Computed values

According to r2SCAN, CoNiCu3Al5(1 1 0) (space group P4mm) (film thickness 4.1 Å) has a surface energy of 1.49 J/m2.
According to optPBE-vdW, the (100) surface of HfTi2Ge2 (space group P4/mbm) (10.4 Å film) (remark: doubtful: it includes the strain energy of another functional's geometry) has a surface energy of 2.18 J/m2.
According to LDA, ordered Ga0.5Al0.5P(11-20) (space group R-3m) (film thickness 5.8 Å) (remark: doubtful: it includes the strain energy of another functional's geometry) has a surface energy of 1.15 J/m2.
At the HSE12 level, YTaAl(1 0 0) (space group P4/nmm) (film thickness 8.1 Å) (remark: doubtful: it includes the strain energy of another functional's geometry) shows a surface energy of 1.78 J/m2.
At the PBEsol level, AlGa2N3(1 0 0) (space group Cmc21) (film thickness 9.5 Å) shows a surface energy of 1.90 J/m2.
According to PBEsol, ordered Cd0.8Hg0.2S(1 0 0) (space group Imm2) (film thickness 8.3 Å) has a surface energy of 0.38 J/m2.
According to HSE06, BaLa2Zn3(1 1 0) (space group P4/mmm) (film thickness 8.0 Å) (remark: doubtful: it includes the strain energy of another functional's geometry) has a surface energy of 0.66 J/m2.
According to r2SCAN, RuNi5(0 1 0) (space group Pmmn) (film thickness 11.2 Å) has a surface energy of 2.40 J/m2.
At the PBEsol level, the (001) surface of CaMgS2 (space group Cmcm) (10.9 Å film) shows a surface energy of 0.35 J/m2.
According to r2SCAN, Hf2CuSi4(0 0 1) (space group Cmcm) (film thickness 5.5 Å) (remark: doubtful: it includes the strain energy of another functional's geometry) has a surface energy of 1.98 J/m2.
At the PBEsol level, AuIn8(1 0 0) (space group I4/mmm) (film thickness 4.9 Å) (remark: doubtful: the cells may differ in a second way, such as a distortion that only some of them made, so their differences needn't come from the stated change) shows a surface energy of 0.54 J/m2.
At the MACE-MPA-0 (machine-learned potential) level, GdPd2Si(1 0 0) (space group Pnma) (film thickness 11.0 Å) shows a surface energy of 1.45 J/m2.
According to PBEsol, LaAl2C2(10-11) (space group P-3m1) (film thickness 8.2 Å) has a surface energy of 1.43 J/m2.
According to PBEsol+SOC, rock-salt uranium antimonide(0 0 1) (film thickness 15.2 Å) has a surface energy of 0.87 J/m2.
According to PBEsol, LaCuAuGe2(1 0 0) (space group I-4m2) (film thickness 6.4 Å) has a surface energy of 1.32 J/m2.
According to r2SCAN, the (0001) surface of Ti6Sn2O (space group P-3m1) (4.7 Å film) has a surface energy of 1.89 J/m2.
At the r2SCAN level, a (11-20)-oriented surface of dizirconium carbide (Zr2C) (space group R-3m) (film thickness 8.3 Å) shows a surface energy of 2.55 J/m2.
According to r2SCAN, MgY2Se3(1 0 0) (space group I4/mmm) (film thickness 7.9 Å) has a surface energy of 0.94 J/m2.
According to LDA, a (0 1 0)-oriented surface of strontium metasilicate (SrSiO3) (space group Pna21) (film thickness 16.9 Å) (remark: doubtful: it includes the strain energy of another functional's geometry) has a surface energy of 0.75 J/m2.
According to PBEsol, AgIn2Te3I(0 1 0) (space group Cm) (film thickness 8.9 Å) has a surface energy of 0.33 J/m2.
At the optPBE-vdW level, YIr3(1 0 0) (space group C2/m) (film thickness 12.9 Å) (remark: doubtful: it includes the strain energy of another functional's geometry) shows a surface energy of 2.03 J/m2.
At the r2SCAN level, the (11-20) surface of InGa3BP5 (space group R3m) (3.8 Å film) shows a surface energy of 0.48 J/m2.
At the r2SCAN+D3(BJ)-ATM+SOC level, Hg3SeTe2(0 1 0) (space group Imm2) (film thickness 20.3 Å) (remark: doubtful: it includes the strain energy of another functional's geometry) shows a surface energy of 0.24 J/m2.
According to PET-OMat-S (machine-learned potential), ZrMoN(1 0 0) (space group P4/nmm) (film thickness 6.4 Å) has a surface energy of 2.56 J/m2.